Simulation summary

According to r²SCAN+rVV10, the ligand transfer F* + Zn(CH3)2 → CH3* + ZnF(CH3), which hands CH3 to a top Si atom (originally bonded to 3 O and 1 F) on amorphous SiO2 film surface carrying 4.1 fluorine atoms per nm² (lateral cell area of 1.45 nm²) (remark: one patch of a glass that a learned potential made; the surface is metastable, as it has a lower form) has an interatomic C-Si distance in the activated complex (bond made by the reaction) of 2.10 Å, an interatomic Zn-F distance in the activated complex (bond made by the reaction) of 2.30 Å, a zinc-carbon distance in the transition-state geometry, for the bond that breaks of 2.14 Å, a fluorine-silicon distance in the transition-state geometry, for the bond that breaks of 1.67 Å and a lower bound on the imaginary frequency of the transition state of 94 cm⁻¹.